Simulation summary

Within HSE, B on C's site next to vanadium (V, which isn't a vacancy) on Si's site in 4H-SiC (P63mc) (4H polytype, charge -1, spin 1/2, on the quasi-cubic site of C and the quasi-cubic site of Si, about Cs symmetry, nucleus: Si with 3 C at 1.90 to 1.92 Å and 1 B at 1.92 Å, 3.21 Å from the atom with the most spin, mean of 2 alike) (remark: a mean over unlike nuclei or directions; sensitive to the k-mesh; the isotropic part lacks core polarization) is found to have a ²⁹Si A-tensor principal component of least magnitude of -31.3 MHz, a median-magnitude eigenvalue of A(²⁹Si) of -31.6 MHz and a ²⁹Si HF tensor principal value Aii (largest in magnitude) of -36.4 MHz. Within r²SCAN, interstitial Fe in monoclinic HfO2 (P21/c) (in its lowest form at each charge) (remark: the supercell may bias an open shell's anisotropy; not checked against measurements) is found to have a slope of defect formation energy vs. (001) biaxial tensile strain, charge state +1, Fermi level at VBM of -104 meV/% and a strain derivative of the defect formation energy under uniaxial tension along [100], charge state +1, Fermi level at the VBM of -37 meV/%. Within rev-vdW-DF2, an ordered monolayer of the phosphonic acid C8H19O3P (R-PO(OH)2 → RPO3* + H2, R = octyl) on pristine Pt(111) (4.28 molecules per nm², 2 per cell) (remark: not checked against measurements) is found to have a reaction energy per molecule relative to the uncoated surface and gas-phase molecules (negative = favorable) of -0.44 eV, a reaction energy per unit area relative to the uncoated surface and gas-phase molecules (negative = favorable) of -1.9 eV/nm² and a bare-substrate work function of 5.99 eV. B1 MgO in which 1 Mg atoms are replaced by Al and 1 O atoms by N, in 16 formula units (lowest arrangement found, stress-free, space group I4mm) was studied in HSE06 on r²SCAN+rVV10 geometries (remark: not checked against measurements), where its computed energy gap equals 5.36 eV. Within DD-PBE0 + transition-state theory with r²SCAN prefactors, interstitial H in amorphous SnO2 (156-atom sample no. 6) (remark: a learned potential made the glass; the activation energy is too high, to judge by measurements on In-Ga-Zn oxides) is found to have a log10 D (cm²/s) at 100 °C, q = +1 of -19.5, a log10 D (cm²/s) at 200 °C, q = +1 of -15.7, a log10 D (cm²/s) at 300 °C, q = +1 of -13.3 and a log10 D (cm²/s) at 400 °C, q = +1 of -11.7. The band of the Si-O stretch of OH bonded to Hf and Si (one mode per cell) at the reacting site after the step Hf-O-H* + AlMe3 → Hf-O-AlMe2* + CH4 (earlier: HfCl4 binds at O-H and loses Cl as HCl, then H2O replaces the grafted group's Cl with OH, releasing HCl (three times)) on α-cristobalite SiO2(101) with 4.9 single silanols per nm² (1.6 nm² cell) was studied in GGA-PBEsol (remark: not checked against measurements; the product may have lower forms; rough, from few k-points), where its IR intensity per cell summed over both in-plane directions equals 300 km/mol. Si(111), with one H on each top Si atom, after adsorbing 5.2 HF per nm² (1.15 nm² cell) was studied in RPBE//r²SCAN+rVV10 (remark: a rebuilt layer, which a real surface needn't reach; r2SCAN+rVV10 missed its lab check on level shifts), where its E_vac(modified) − E_vac(unmodified), each relative to the potential deep in the slab equals 0.89 eV. a regular Si-Si bond with added H and Cl near the interface of Si4O5N2 on Si(001) (1.0 Å into the Si from interface 1) was studied in TASK (remark: one site in one model; shallow levels aren't counted; the defect moves or rebonds away from this site), where its q for all EF within the Si band gap equals 0.00 e. the reaction Mo((CH3)3CN)2(N(CH3)2)2* → Mo((CH3)3CN)2(N(CH3)2)* + N(CH3)2* on Si-terminated tetragonal MoSi2(112) precovered with 1.8 (CH3)3CN per nm² (1.65 nm² cell) was studied in harmonic transition-state theory on rev-vdW-DF2 (remark: this method missed its lab check on clean surfaces' barriers; the barrier may be far too high, as the path may not begin at the reactant's lowest pose; the surface itself rearranges; the layer rearranges into a higher form than its reference, and a lower one may exist; may be too fast, as any rise to the separated fragments isn't counted), where its log10 of the reactive sticking probability at 300 °C, assuming no blocking by the layer equals -9.5. Within r²SCAN ΔSCF on r²SCAN+rVV10 geometries, a C atom (in C2H6In; bonded to 3 H and In; one of 2 alike) of the adsorbed product of the step O-H* + InMe3 → O-InMe2* + CH4 on Si0.5Ge0.5(100), with OH on each dimer's Si and H on its Ge, on alternate sides of the row (coverage 0.82 per nm²) (remark: its lab check passed, but had no case like this; one random arrangement of the alloy; the product may have lower forms) is found to have a C 1s BE (vs. E_vac of the adsorbate-free surface, one-point calibration to experiment) of 288.53 eV. Ga on Al's site next to Mg on Al's site in α-Al2O3 (R-3c) (charge 0, spin 1/2, about C1 symmetry, nucleus: O with 4 Al at 1.88 to 2.03 Å, 2.48 Å from the atom with the most spin) was studied in HSE, where its isotropic hyperfine parameter a for ¹⁷O equals -19.8 MHz, its anisotropic ¹⁷O hyperfine coupling constant b (A∥ = a + 2b) equals -25.6 MHz, its ¹⁷O CQ equals -1.03 MHz, its nuclear quadrupole coupling asymmetry η equals 0.84, its atomic spin population (Voronoi partitioning) equals 0.147 electrons and its net s-electron spin within the atom's projector augmented-wave sphere equals 0.004 electrons. The band of the symmetric Hf-Cl stretch of Cl bonded to Hf (mixed with the Zn-S stretch of SH bonded to Hf and Zn; one mode per cell) at the reacting site after the step S-H* + HfCl4 → S-HfCl3* + HCl on H2S/zb-ZnS(110) (one molecule per top-layer Zn, 1/3 dissociated into SH and H) (1.2 nm² cell) was studied in GGA-PBEsol (remark: not checked against measurements; the product may have lower forms), where its absolute IR intensity A per cell (E-field perpendicular to the surface) equals 5.1 km/mol. Ir on B's site in Al7BN8 (Cm) (an ordered alloy) was studied in r²SCAN with HSE06 band edges, where its highest thermodynamically stable charge state equals 2 e. EtOH adsorbed on InP(100)-(2×2), ending in P dimers with one H each (coverage 0.72 per nm², intact) was studied in HSE06-D3//r²SCAN+rVV10 (remark: not checked against measurements), where its Ead (negative values indicate attraction to the surface) equals -0.58 eV. polar orthorhombic Hf0.75Zr0.25O2 (space group 29) with cation-site Gd at 6.25% and compensating O vacancies on 1.56% of the O sublattice (stress-free, one quasi-random Hf23Zr7Gd2O63 cell) was studied in r²SCAN+rVV10, where its effective coordination number of gadolinium equals 6.4, its average bond length of Gd equals 2.292 angstrom, its effective coordination number of hafnium equals 6.7, its average bond length of Hf equals 2.130 angstrom, its effective coordination number of zirconium equals 6.6 and its average bond length of Zr equals 2.141 angstrom. Within r²SCAN, a platinum substitutional on titanium in rutile (TiO2) (net spin 1 μB at charge +1 and 0 μB at charge 0) (remark: depends on the cell's size; the host also self-traps holes; such energies were too low in their lab check) is found to have a vertical valence-band-to-defect transition energy, initial charge +1 of 0.81 eV. Within harmonic transition-state theory on RPBE//rev-vdW-DF2, the dissociation step *IrCl(CO)3 → *IrCl(CO)2 + *CO on Cl/Ir(111) with 6.8 Cl atoms per nm² already on the surface (1.03 nm² cell) (remark: the layer rearranges into a higher form than its reference, and a lower one may exist; may be too fast, as any rise to the separated fragments isn't counted) is found to have a log10 of the reactive sticking probability at 300 °C, assuming no blocking by the layer of -17.2. (Ta, Li) co-doped rutile TiO2 with 3 Ta and 1 Li on Ti sites in 16 formula units (lowest arrangement found, stress-free, space group Cm) was studied in HSE06 on r²SCAN+rVV10 geometries (remark: not checked against measurements; the rutile cell can't hold a distortion that may lower it), where its computed energy gap equals 3.43 eV. lithium-substituted zincblende Zn0.67Mg0.33O with a cation-site dopant fraction of 4.17% balanced by vacancies at 2.08% of the oxygen positions (stress-free, one quasi-random Zn30Mg16Li2O47 cell) was studied in r²SCAN+rVV10, where its effective coordination number of oxygen equals 4.0 and its average bond length of O equals 1.960 angstrom. Within PBE0-D3(BJ)//ωB97X-D3(BJ), the protolytic elimination of CH4 from Si(CH3)(OH)3 + H2O to form Si(OH)4 in the gas phase (remark: the same calculation in ωB97M-V missed its lab check on activation energies) is found to have an activation enthalpy at 298 K relative to the separated reactants on the singlet surface of 144.5 kJ/mol. An In atom (bonded to 5 O at 2.00 to 2.26 Å) in non-crystalline In2O3 (defect-free, quenched sample 6) was studied in LAK on r²SCAN geometries (remark: such values missed their lab check, which had only other elements; a learned potential made the glass), where its ¹¹⁵In C_Q equals 226 MHz. Within ωB97M-V/SMD//B3LYP-D4, Si-C bond rupture in the SiF3-CH2OH model cluster by F⁻(aq), representing a pristine or plasma-processed low-k film (3 further explicit waters, etchant at 1 mol/L, associative path) (remark: this method missed its lab check; no saddle was found, so a constrained structure stands in for it) is found to have an electronic energy of TS1 (Si–F bond formation) relative to the isolated reactants of -40.0 kJ/mol. polar orthorhombic HfO2 (space group 29) with a cation-site Sn fraction of 6.25% ((001) film at 0% biaxial strain, one quasi-random Hf30Sn2O64 cell, uniform polarization reversal with oxygen crossing the cation planes, through Pbcm) was studied in HSE06 on r²SCAN+rVV10 geometries (remark: not checked against measurements), where its ferroelectric switching energy barrier equals 199.2 meV per formula unit. Within PBEsol ΔSCF on r²SCAN geometries, an O atom (bonded to 3 Hf at 2.04 to 2.28 Å; 3.4 Å from the defect's centre; 5.2 Å into the amorphous HfO2 from the electrode's outer plane) at N on O's site (2.4 Å into the amorphous HfO2 from the electrode's outer plane) in a stack of amorphous HfO2 between TiN(001) electrodes (remark: atoms' shifts narrowly missed their lab check; one small model of the interface; the stack has a lower, rebuilt form; includes a wider rearrangement of the stack; the oxide's binding energies are probably too high) is found to have an O 1s core-electron binding energy (CEBE) from the Fermi level, with one-line calibration to experiment of 531.20 eV.